1. FeAsO [P2<sub>1</sub>/c]: r²SCAN shear modulus G 43.5 GPa, E 114 GPa, Poisson's ratio 0.31, density 6.15 g/cc, B 96.8 GPa, universal anisotropy 0.96